## SrNi<sub>4</sub>Si<sub>2</sub> (I4/mcm, No. 140)
DFT (r2SCAN) results
shear modulus: 41.4 GPa
Young's modulus: 113 GPa

## Sc<sub>3</sub>OsC<sub>4</sub> (Immm, No. 71)
DFT-PBE results
shear modulus: 118.6 GPa
Young's modulus: 295 GPa

## ScMgSn (I4/mmm, No. 139)
DFT (r2SCAN) results
shear modulus: 40 GPa
Young's modulus: 100 GPa

## TlSnF<sub>3</sub> (Cmcm, No. 63)
r²SCAN+rVV10 results
shear modulus: 13 GPa
Young's modulus: 32 GPa

## HfVGe (P4/nmm, No. 129)
DFT (r2SCAN) results
shear modulus: 89 GPa
Young's modulus: 226 GPa

## MgGa2 (P63/mmc)
DFT-PBE results
shear modulus: 9 GPa
Young's modulus: 25 GPa

## CdCrF<sub>6</sub> (R-3, No. 148)
DFT (r2SCAN) results
shear modulus: 17 GPa
Young's modulus: 42 GPa

## Er<sub>3</sub>Pd<sub>7</sub>P<sub>4</sub> (C2/m, No. 12)
DFT (r2SCAN) results
shear modulus: 57 GPa
Young's modulus: 151 GPa